{"formula": "FePd6Au5", "sg": "Cmmm", "xc": "GGA-PBEsol", "remark": "without LO-TO splitting", "highest zone-center phonon [cm-1]": 201}
{"formula": "TaRu₃Al₂", "sg": "No. 123", "case": "substitutional zirconium on the tantalum site, 1 of 4 replaced", "xc": "DFT-LDA", "remark": "doubtful: it includes the strain energy of another functional's geometry", "substitution energy [eV]": 0.12}
{"formula": "Au₃Zn", "sg": "No. 187", "case": "(112̄0) face, thickness t = 7.3 Å", "xc": "r2SCAN meta-GGA", "theoretical band gap [eV]": 0.00}
{"formula": "V₁₂GaCoRh₂", "sg": "No. 202", "xc": "MACE-MPA-0 (machine-learned potential)", "transverse speed of sound in a polycrystal [km/s]": 3.110, "elastic Debye temperature [K]": 438.6}
{"formula": "La₄N₂SSe₂", "sg": "No. 12", "xc": "GAM", "remark": "doubtful", "electron effective mass [m_e]": 1.05}
{"formula": "KH₂MnPO₅", "sg": "No. 31", "case": "(100) face, thickness t = 8.5 Å", "xc": "LDA+U", "remark": "not the ground state; doubtful: it includes the strain energy of another functional's geometry", "surface energy [J/m2]": 0.79}
{"formula": "La₈P₄SeS₂", "sg": "No. 12", "xc": "GGA-PBEsol", "bulk modulus [GPa]": 72}
{"formula": "YSc4Ir5", "sg": "P4/mmm", "case": "neutral Sc vacancy (14-fold site), 40-atom cell, from the pure elements", "xc": "GGA-PBEsol", "remark": "doubtful", "formation energy [eV]": 4.08}
{"formula": "ScZrIn", "sg": "I4mm", "case": "(100) surface, 4.9 Å film", "xc": "GGA-PBEsol", "surface energy [J/m2]": 1.61}
{"formula": "ordered Mg₀.₅Zn₀.₅S", "sg": "No. 62", "case": "(001) face, thickness t = 6.9 Å", "xc": "HSE06 hybrid DFT", "ionization potential [eV]": 6.85}
{"formula": "Cs₃H₂F", "sg": "No. 71", "xc": "DSH", "theoretical band gap [eV]": 5.57}
{"formula": "In₅Ga₂P₇", "sg": "No. 160", "xc": "HSE06 hybrid DFT", "theoretical widest gap near the Fermi level [eV]": 1.424, "theoretical gap between filled and empty levels [eV]": 1.424}
{"formula": "ordered Zr₀.₅Ti₀.₅NbSi₄", "sg": "No. 21", "xc": "revTPSS", "remark": "doubtful: it includes the strain energy of another functional's geometry", "energy of mixing from TiNbSi4 and ZrNbSi4 in the F222 structure [meV/atom]": 2.685}
{"formula": "Lu₂S₂Te", "sg": "No. 71", "xc": "HSE06 hybrid DFT", "theoretical widest gap near the Fermi level [eV]": 2.466, "theoretical gap between filled and empty levels [eV]": 2.466}
{"formula": "ZrTiVN₃", "sg": "No. 156", "case": "substitutional sulfur on the nitrogen site (next to 3 Ti and 3 V), 1 of 12 replaced", "xc": "PET-OMAD-S (machine-learned potential)", "substitution energy [eV]": 1.59}
{"formula": "LaZn2As2", "sg": "P-3m1", "case": "(10-11) surface, 9.7 Å film", "xc": "GGA-PBEsol", "density of states within about 0.2 eV of the Fermi level [states/eV per atom]": 0.418}